| compound | space group | method | density [g/cm³] | energy above competing phases [meV/atom] | cohesive energy [eV/atom] | states at Fermi level [per eV per atom] |
|---|---|---|---|---|---|---|
| Ir2Ga | Pbam | DFT-r2SCAN | 17.89 | 26 | 5.96 | 0.41 |